DFT results

LaYCu₂O₄ in No. 164
functional: r²SCAN
strongest infrared line wavenumber: 297 1/cm
intensity of the strongest IR band: 2482 km/mol
total IR intensity: 4453 km/mol
highest polar longitudinal optical phonon frequency: 712 1/cm

LaEr₃S₆ in No. 11
functional: r²SCAN
strongest infrared line wavenumber: 184 1/cm
intensity of the strongest IR band: 1273 km/mol
total IR intensity: 4942 km/mol
highest polar longitudinal optical phonon frequency: 348 1/cm

vacancy-ordered double perovskite Cs₂WCl₆ in No. 225
functional: r2SCAN+U+rVV10 and HSE06
strongest infrared line wavenumber: 297 1/cm
intensity of the strongest IR band: 652 km/mol
total IR intensity: 920 km/mol
highest polar longitudinal optical phonon frequency: 321 1/cm

VMoO₅ in No. 85
functional: PBEsol+U
strongest infrared line wavenumber: 826 1/cm
intensity of the strongest IR band: 4251 km/mol
total IR intensity: 7128 km/mol
highest polar longitudinal optical phonon frequency: 1015 1/cm

Co₂(OH)₃Br in No. 12
functional: r2SCAN+U and HSE06
strongest infrared line wavenumber: 3698 1/cm
intensity of the strongest IR band: 1025 km/mol
total IR intensity: 4439 km/mol
highest polar longitudinal optical phonon frequency: 3718 1/cm

CaHfV₂O₈ in No. 119
functional: r²SCAN
strongest infrared line wavenumber: 775 1/cm
intensity of the strongest IR band: 6234 km/mol
total IR intensity: 12847 km/mol
highest polar longitudinal optical phonon frequency: 981 1/cm

La3RhO6 in R-3
functional: r²SCAN
strongest infrared line wavenumber: 339 1/cm
intensity of the strongest IR band: 2097 km/mol
total IR intensity: 8430 km/mol
highest polar longitudinal optical phonon frequency: 576 1/cm

Na₃SmBr₆ in No. 148
functional: r2SCAN+rVV10 and r2SCAN
strongest infrared line wavenumber: 161 1/cm
intensity of the strongest IR band: 385 km/mol
total IR intensity: 1153 km/mol
highest polar longitudinal optical phonon frequency: 214 1/cm

Mg(HSeO₃)₂ in No. 14
functional: r²SCAN
strongest infrared line wavenumber: 2948 1/cm
intensity of the strongest IR band: 4214 km/mol
total IR intensity: 10457 km/mol
highest polar longitudinal optical phonon frequency: 3045 1/cm

Mn₄SiO₄(TeO₃)Cl₂ in No. 11
functional: r2SCAN+U+rVV10 and HSE06
strongest infrared line wavenumber: 940 1/cm
intensity of the strongest IR band: 1067 km/mol
total IR intensity: 8368 km/mol
highest polar longitudinal optical phonon frequency: 983 1/cm

X1-Lu₂SiO₅
functional: r²SCAN
strongest infrared line wavenumber: 971 1/cm
intensity of the strongest IR band: 877 km/mol
total IR intensity: 5963 km/mol
highest polar longitudinal optical phonon frequency: 1052 1/cm

Sb₂OSe₂ in No. 12
functional: r2SCAN+rVV10 and r2SCAN
strongest infrared line wavenumber: 561 1/cm
intensity of the strongest IR band: 1382 km/mol
total IR intensity: 4357 km/mol
highest polar longitudinal optical phonon frequency: 620 1/cm